DFT (r2SCAN) predicts that orthorhombic Cu6SnWSe4S4 [Imm2] ((010)-plane biaxial strain: +0.8%) (remark: without LO-TO splitting) has a maximum zone-center phonon frequency (no LO-TO splitting) of 427 cm⁻¹.
HISS gives orthorhombic Rb2PdF3Cl [Amm2] a theoretical bandgap energy of 4.80 eV.
hybrid DFT (HSE06) predicts that V2S3 [R-3c] (at 4 GPa) has a theoretical bandgap energy of 0.00 eV.
DFT (r2SCAN) gives tetragonal NiLiZn5 [P4/mmm] an electronic density of states near the Fermi level (within about 0.2 eV) of 0.351 states/eV per atom.
PET-MAD-S 1.6 (machine-learned potential) predicts that rhombohedral Na2PbHgCl6 [R3] has a c44 of 9.02 GPa, a maximum zone-centre vibrational frequency of the computational cell of 239.0 cm⁻¹, a polycrystalline Poisson's ratio ν (Hill average) of 0.372, a speed of sound (longitudinal, polycrystalline) of 3.015 km s⁻¹, a polycrystalline transverse sound velocity of 1.359 km s⁻¹ and a θ_D from the mean sound velocity of 152.2 K.
Measurements on unstrained ZnTe (cubic, F-43m) find an electronic permittivity of 7.3 (300 K). Measurements on unstrained ZnTe (cubic, point group -43m, F-43m) find a refractive index of 3.06 (single crystal, at 589 nm). DFT (LDA) predicts that ZnTe [F-43m] (+4.5% shear strain between [001] and [110]) (remark: doubtful) has a mean electronic dielectric constant ε_∞ of 9.209 and a direction-averaged n(0) of 3.035.
DFT (r2SCAN) gives monoclinic TaNbSi3As [Cm] a density of 7.132 g/cc, a mean nearest-neighbor separation of 2.582 angstrom, a cell length a of 9.380 angstrom, a b-axis lattice constant of 2.885 angstrom, a c lattice constant of 8.248 angstrom and a β (conventional cell) of 115.4 degrees.
r2SCAN+D3(BJ) gives monoclinic Li2InAlSe2S2 [C2] an E_form of -1.26 eV/atom.
M08-HX predicts that Cs2KMoBrF5 [I4mm] (+3% biaxial strain in the (001) plane) has a max. atomic spin moment m_s of 2.609 Bohr magnetons.
SevenNet-0 (machine-learned potential) predicts that orthorhombic CdHg3TeSSe2 [Amm2] has an E_form of -0.26 eV/atom.
optB88-vdW gives cubic Ta3Rh [Pm-3n] a volume per atom of 17.2 Å³/atom.
hybrid DFT (HSE06) gives tetragonal HfNi2Si2 [I4/mmm] (pressurized to 15 GPa) a volume per atom of 12.5 Å³/atom.